First-principles data

Within PBE+D3, Sr2CaF6 (space group Immm) is found to have an atomic volume of 15.4 Å^3/atom.
Within PBE+D3(BJ), AlB3N4 (space group Imm2) (at 4.5 GPa) is found to have an atomic volume of 8.9 Å^3/atom.
CrS2 (space group Fd-3m) (-1.5% biaxial strain in the (001) plane) was studied in PET-OMat-S (machine-learned potential), where its atomic volume equals 17.7 Å^3/atom.
Within rigid-ion Morse (force field), Mg3Zn4O7 (space group Imm2) is found to have an atomic volume of 11.9 Å^3/atom.